Simulation summary

SOGGA run on Cs2 H6 Pd1 (Fm-3m) finished: static dielectric constant ε_0 = 6.0